bare C54-TiSi2(001), recoil ejection of Si from the surface, kick 25° from the outward normal at a random open azimuth to the Si atom, which has 4 Si-Ti and 3 Si-Si bonds to the surface and is outermost, 1.57 nm² cell at 0 K, one trajectory after a recoil of 8.072 eV by r2SCAN molecular dynamics => magnetic moment within the Si's atomic spheres (at 8.53 fs) 0.00 μB, magnetic moment within the Si's atomic spheres (at 16.09 fs) 0.00 μB, magnetic moment within the Si's atomic spheres (at 23.94 fs) 0.00 μB, magnetic moment within the Si's atomic spheres (at 32.19 fs) 0.00 μB, magnetic moment within the Si's atomic spheres (at 42.73 fs) 0.37 μB, magnetic moment within the Si's atomic spheres (at 54.36 fs) 0.48 μB